RaVS3 (P63/mmc, hexagonal) by time-dependent r²SCAN -> main EELS peak energy (TDDFT) 23.0 eV